DFT results

Compound, Symmetry, Method, Cell volume per atom [A^3/atom]
LaZn2In, Cmcm, PET-OMat-S (machine-learned potential), 22.7